Calculated properties

With ωB97M-V//r2SCAN+rVV10, we obtain for the reaction C8H17S* + H2O → OctSH + OH* at a full inhibitor layer of 1-octanethiol (bound by OctSH + OH* → C8H17S* + H2O; 4.2 per nm²) on a-HfO2 (6.7 OH/nm²) (lateral cell area: 1.19 nm²) (remark: r2SCAN+rVV10 missed its lab check on layers' densities and losses; one patch of a glass that a learned potential made) an energy barrier with respect to the adsorbed state of 1.00 eV, a transition-state energy relative to the separated reactants of -0.16 eV, an adsorbed-product state energy with respect to the isolated reactants of -1.59 eV, an overall reaction energy, separated reactants to separated products of 0.38 eV and a reaction energy for desorption of the gaseous product of 1.97 eV.